F1 O3 P1 Sn1 in Cc, #9 by DFT-r2SCAN -> static dielectric constant 6
I1 Na3 O1 in Pm-3m, #221 by r2SCAN+rVV10 -> volume 20 Å³/atom
Bi1 N1 O2 Si1 in P4mm, #99 by DFT-r2SCAN -> density 8.26 g/cm³, energy above competing phases 540 meV/atom, cohesive energy 4.74 eV/atom
yttrium rhenium carbide (YReC₂) in P6₃/mmc, #194 by DFT-r2SCAN -> formation energy -0.2 eV/atom